Si vacancy with added H near the interface of SiO2 on the polar faces of 4H-SiC, 3.2 Å into the 4H-SiC from interface 1, the Si face, (0001), of 4H-SiC against SiO2
functional: HISS
remark: one site in one model; the defect moves or rebonds away from this site; not checked against measurements
Eb(H) at constant q = +2 (vs. free H atom, Eb > 0 means bound): 2.37 eV
Eb(H) at constant q = +1 (vs. free H atom, Eb > 0 means bound): 3.50 eV
H binding energy relative to the gas-phase atom (positive when bound, EF midway between the VBM and CBM of 4H-SiC): 3.99 eV

V_O with added H near the a-Al₂O₃/a-In₃GaZn₂O₈ interface, 0.4 Å into the amorphous Al2O3 from interface 1
functional: DFT-r2SCAN
remark: one site in one model; a lower structure may be missing; the passivant doesn't stay bonded at the defect; includes a wider rearrangement of the stack; its depth differs with its charge; not checked against measurements
energy released on binding a free H atom, with the Fermi level at the valence-band maximum of amorphous In₃GaZn₂O₈: 4.19 eV
hydrogen binding energy (positive when bound, relative to the free atom) for a midgap Fermi level in amorphous In₃GaZn₂O₈: 3.60 eV
binding energy with respect to atomic H (positive = exothermic binding) at EF = EC of amorphous In₃GaZn₂O₈: 3.01 eV

V_O with added H near the a-SiO₂/a-InGaZnO₄ interface, 3.3 Å into the amorphous InGaZnO4 from interface 1
functional: HISS
remark: one site in one model; includes a wider rearrangement of the stack; not checked against measurements
Eb(H) at constant q = +1 (vs. free H atom, Eb > 0 means bound): 3.09 eV
binding energy with respect to atomic H (positive = exothermic binding) at EF = EC of amorphous InGaZnO₄: 2.70 eV

regular Si-Si bond plus added hydrogen in the near-interface region of SiO₂-covered Si(001) (model 2), 1.9 Å into the Si from interface 1
functional: DFT-HSE06
remark: one site in one model; the passivant doesn't stay bonded at the defect; the defect moves or rebonds away from this site; includes a wider rearrangement of the stack; not checked against measurements
Eb(H) at constant q = 0 (vs. free H atom, Eb > 0 means bound): 1.45 eV